ωB97M-V//ωB97X-D3(BJ) run on gas-phase dissociative electron attachment e⁻ + TeMe(SiH3) → TeMe + SiH3⁻ (remark: not checked against measurements) finished: reaction threshold energy from thermochemistry at 0 K = 1.14 eV
ωB97M-V//ωB97X-D3(BJ) run on formation of the CO⁺/PtBr2(CO)⁻ ion pair in electron collisions with free PtBr2(CO)2 molecules (remark: not checked against measurements) finished: reaction threshold energy from thermochemistry at 0 K = 12.65 eV
B2GP-PLYP-D3(BJ)//ωB97X-D3(BJ) run on gas-phase ion-pair formation e⁻ + GaMe(OiPr) → GaMe⁺ + OiPr⁻ + e⁻ (remark: not checked against measurements) finished: reaction threshold energy from thermochemistry at 0 K = 8.45 eV
CCSD(T)//ωB97X-D3(BJ) run on the gas-phase dissociative ionization e⁻ + FeO → Fe + O⁺ + 2 e⁻ (remark: not checked against measurements; some of this molecule's thresholds have a large triples correction) finished: reaction threshold energy from thermochemistry at 0 K = 17.56 eV